formula & space group & case & theory & result \\
\hline
Mo2Si & I4/mcm & interstitial F & r²SCAN & F binding energy (one added atom) -0.14 eV; change in cell volume induced by one extra fluorine atom 12.6 Å³; change in total magnetic moment of the cell on adding one F atom 0.00 μB \\
TiSnO4 & Cmmm & (010) slab & r²SCAN & VBM depth below vacuum 7.46 eV \\
Bi2SiSe4 & R-3m & (0001) surface & r2SCAN+rVV10 & surface energy 0.15 J/m^2 \\
SrNi5P2 & Immm & (110) slab & r²SCAN & surface energy 1.28 J/m^2 \\
Li3AuS2 & Ibam & - & r2SCAN+rVV10 & minimum anti-site pair energy 1.07 eV \\
Nb2W3Mo4 & I4/mmm & (103) slab & r²SCAN & WF 3.98 eV \\
hafnium trisulphide & P21/m & - & r²SCAN & r2SCAN high-frequency relative permittivity 6.80 \\
CaPd2As2 & I4/mmm & - & r²SCAN & net spin moment 0.00 Bohr magnetons per atom \\
Ca2NiIn8 & P4/mmm & - & r²SCAN & net spin moment 0.00 Bohr magnetons per atom \\
Li2WF6 & P-31m & - & r2SCAN+U & G 33 GPa; modulus of elasticity in tension 85 GPa \\
Ag2CdSiTe4 & I-42m & - & a fit to the RPA's screening (on r2SCAN's bands) & screening parameter 1.15 Å⁻¹ \\
Mg2ZnO3 & P-3m1 & - & DD-RSH-CAM with spin-orbit coupling & calculated smallest vertical gap relative to the band gap Eg, both from DD-RSH-CAM 0.16 eV \\